| compound | symmetry | case | functional | unit cell dimension a [angstrom] | cell parameter along the b axis [angstrom] | lattice constant c [angstrom] | D_calc [g cm⁻³] | average nearest-neighbor distance [angstrom] | minimum first-shell coordination distance d_min of N [angstrom] |
|---|---|---|---|---|---|---|---|---|---|
| C18H4I4N4S4 | P-1 | at 4 GPa | r2SCAN+rVV10 | 6.296 | 7.367 | 10.33 | 3.369 | 1.410 | 1.300 |